Calculated properties

At the DFT (r2SCAN) level, MgLa2Co2 (#12) shows an E_f of 0.1 eV atom⁻¹.

At the hybrid DFT (HSE06) level, Nb2Pt3 (#71) (remark: doubtful: it includes the strain energy of another functional's geometry) shows an E_f of -0.8 eV atom⁻¹.

At the PBEsol+D3 level, Cd2Hg2ZnSe5 (#8) (remark: doubtful: it includes the strain energy of another functional's geometry) shows an E_f of -0.4 eV atom⁻¹.

At the DFT (r2SCAN) level, Ac4CoCl5 (Immm) shows an E_f of -1.9 eV atom⁻¹.